First-principles data

## Nb2Al3 (Cmcm)
PBEsol+DMFT results
long-time d-shell moment in the paramagnet (maximum over sites): 0.192 Bohr magnetons
largest instantaneous d-shell magnetic moment: 1.769 Bohr magnetons
ratio of the quasiparticle effective mass to the band mass: 1.130

## GaBN2 (R3m, No. 160)
PET-OMat-S (machine-learned potential) results
modulus of rigidity (Hill average): 116.2 GPa
Young's modulus (Voigt–Reuss–Hill average): 298.2 GPa
C11: 342.4 GPa
C12: 190.9 GPa
C13: 94.69 GPa
C33: 639.3 GPa

## CrFe3S4 (P-43m, No. 215)
DFT-LDA results
electronic density of states near the Fermi level (within about 0.2 eV): 0.873 states/eV per atom
near-EF spin polarization: 2.04 %
largest on-site spin moment: 0.331 Bohr magnetons

## cubic potassium niobate, +2% uniaxial strain along [001]
HSE06 hybrid DFT results
calculated band gap: 2.78 eV

## AuGaSSe (P3m1, No. 156)
rev-vdW-DF2 results
electronic density of states near the Fermi level (within about 0.2 eV): 0.716 states/eV per atom
mean carrier speed at the Fermi energy: 3.917 10⁵ m/s
C11: 51.93 GPa
C12: 22.54 GPa
C13: 27.95 GPa
C33: 68.02 GPa

## CsLaOTe (R3m, No. 160)
r2SCAN meta-GGA results
conduction-band effective mass: 0.62 m0

## Sc4SbS2 (Cmcm)
DFT (PBEsol) results
ΘD (elastic): 396.2 K

## Ti3VC3N (R3m, No. 160)
WC results
remark: doubtful: it includes the strain energy of another functional's geometry
formation energy per atom: -1.19 eV/atom

## Nb4AlSn (I422, No. 97)
MACE-MPA-0 (machine-learned potential) results
remark: without LO-TO splitting
highest optical phonon frequency at Γ: 348 cm-1

## RuNi3Ge2Si2 (Amm2, No. 38), -2% uniaxial strain along [010]
r2SCAN meta-GGA results
electronic density of states near the Fermi level (within about 0.2 eV): 0.207 states/eV per atom
strain energy per atom: 0.730 meV/atom
stress along the uniaxial loading direction (positive for tension): -0.882 GPa

## MgAg2GeSe4 (Ama2, No. 40)
MACE-MPA-0 (machine-learned potential) results
Γ-point frequency of the computational cell's topmost phonon branch: 283.0 cm-1
E − E(I-42m ordering): 90.00 meV/atom

## C24H15BiF6O8S8 (P-1, No. 2)
HISS+SOC results
calculated band gap: 0.78 eV

## Ta2TiO6 (Cm, No. 8)
MACE-MPA-0 (machine-learned potential) results
cell volume per atom: 11.7 Å³/atom

## LaOs2Zn2C (P4/mmm, No. 123)
PET-OMAD-S (machine-learned potential) results
formation energy per atom: -0.16 eV/atom

## BaAgZn2 (R-3m, No. 166)
HSE06 hybrid DFT results
electronic density of states near the Fermi level (within about 0.2 eV): 0.497 states/eV per atom
mean carrier speed at the Fermi energy: 6.696 10⁵ m/s
modulus of rigidity (Hill average): 13.05 GPa
Young's modulus (Voigt–Reuss–Hill average): 35.01 GPa
C11: 80.75 GPa
C12: 31.70 GPa

## NaCuCdS2 (P3m1, No. 156), at 4.5 GPa
HSE06 hybrid DFT results
cell length a: 3.922 angstrom
c: 7.038 angstrom
mass per unit volume: 4.660 g cm⁻³
average nearest-neighbor distance ⟨dNN⟩: 2.474 angstrom
minimum distance from Cd to its nearest neighbors: 2.496 angstrom
distance from Cd to its farthest first-shell neighbor: 2.526 angstrom